Computed values

Calculations on a M'-yttrium tantalate(010) slab (P2/c) (16.6 Å thick film) with PET-OMAD-S (machine-learned potential) yield a surface energy γ of 0.7 J m-2. With DFT (PBEsol), we obtain for a HfMoN2(11-20) slab (P-6m2) (7.4 Å thick film) a surface energy γ of 1.8 J m-2. Calculations on the (110) surface of Fe3Si (Fm-3m) (5.9 Å film) with DFT (PBEsol) yield a surface energy γ of 2.6 J m-2. Calculations on a rock salt rubidium chloride(001) slab (16.7 Å thick film) with MACE-MPA-0 (machine-learned potential) yield a surface energy γ of 0.1 J m-2. Calculations on a CuPt-type InAlP2(11-20) slab (4.0 Å thick film) with PET-OMat-S (machine-learned potential) yield a surface energy γ of 0.6 J m-2. With DFT (PBEsol), we obtain for a rock salt zirconium carbide(110) slab (6.6 Å thick film) a surface energy γ of 3.4 J m-2. Measurements on ZrC (Fm-3m) find a mean surface energy of 0.9 J/m². With DFT (PBEsol), we obtain for a TiTa2NbO8(010) slab (Imm2) (3.4 Å thick film) a surface energy γ of 1.1 J m-2. Calculations on a Li4Mg2AuGa(11-20) slab (R3m) (6.9 Å thick film) with SevenNet-l3i5 (machine-learned potential) yield a surface energy γ of 0.5 J m-2.